First-principles data

* SrMgAl3 (I-4m2): vdW-DF3-opt1 DOS within ~0.2 eV of EF 0.271 states/eV per atom
* CdHe2TiF6 (Fm-3m, cubic): SevenNet-l3i5 (machine-learned potential) volume 14.1 Å³ per atom
* MgCd3SeTe2S (Pm, monoclinic): r²SCAN hole effective mass (harmonic mean over directions) 0.334 mₑ, highest Gamma-point phonon wavenumber of the calculated cell 331.9 1/cm, mixing energy relative to MgCd3SeTe3 and MgCd3SeS3 in the Amm2 structure 29.32 meV per atom
* MoP2 (C2/m, monoclinic), at a pressure of 12 GPa: SevenNet-l3i5 (machine-learned potential) lowest optical-branch frequency at the BZ center (negative for an imaginary mode) 119.9 1/cm
* YZrLi2 (Fm-3m, cubic), using the YZrZn2 cell parameters: HISS calculated energy gap 0.00 eV
* Mg3BN3 (P4/mmm), at 15 GPa: r²SCAN length of lattice vector a 2.977 Å, cell parameter along the c axis 7.604 Å, density ρ 3.098 g cm⁻³, average distance from each atom to its closest neighbor 1.711 Å, shortest Mg–neighbor distance in the first coordination shell 1.964 Å, longest Mg–X distance (X = first-shell neighbor) 2.166 Å [measured: Mg3BN3 (tetragonal, high-pressure phase): density = 2.8 g/cm³ (calculated from lattice parameters)]
* MgLa2HfO6 (R-3), on the lattice of MgLa2GeO6: GGA-PBEsol (remark: doubtful: two programs disagree under PBEsol) static dielectric constant ε0 32.7
* CdZn4SeTe4 (R3m, rhombohedral): AM05 (remark: doubtful: it includes the strain energy of another functional's geometry) E_f -0.43 eV/atom
* BaSrSnTe3 (C2/m, monoclinic): HISS (remark: doubtful: it includes the strain energy of another functional's geometry) mixing energy relative to Ba2SnTe3 and Sr2SnTe3 in the P-3m1 structure 0.975 meV per atom
* Sc6Ir3Ni2Pd (Cmmm, orthorhombic): PET-OMat-S (machine-learned potential) transverse wave speed cT in a polycrystalline solid 2.476 km s⁻¹, Debye temperature from elastic constants 322.2 K
* Ti3NbCN3 (P4/mmm, tetragonal): mBEEF volume 9.9 Å³ per atom
* MgHgTe2 (I-42d, tetragonal), at a pressure of 2 GPa: r²SCAN length of lattice vector a 6.397 Å, cell parameter along the c axis 12.91 Å, density ρ 6.035 g cm⁻³, average distance from each atom to its closest neighbor 2.764 Å, shortest Hg–neighbor distance in the first coordination shell 2.809 Å, longest Hg–X distance (X = first-shell neighbor) 2.809 Å
* Sr4Sb2O (I4mm, tetragonal): r²SCAN C13 25.19 GPa, C33 54.69 GPa, C44 27.15 GPa, VRH Poisson's ratio 0.223, polycrystalline longitudinal sound velocity 4.105 km s⁻¹, transverse wave speed cT in a polycrystalline solid 2.452 km s⁻¹
* PdGe (P213, cubic): LDA (VWN) (remark: doubtful: the average over energy may be far from the value at the Fermi level itself, and can even change the other way) DOS within ~0.2 eV of EF 0.292 states/eV per atom
* NaK3ZrSe4 (P-43m): WC (remark: doubtful) hole effective mass (harmonic mean over directions) 6.972 mₑ
* Li2LaBiSeS3 (Pm, monoclinic): HSE (remark: doubtful: it includes the strain energy of another functional's geometry) mixing energy relative to Li2LaBiSe4 and Li2LaBiS4 in the P2/m structure 6.497 meV per atom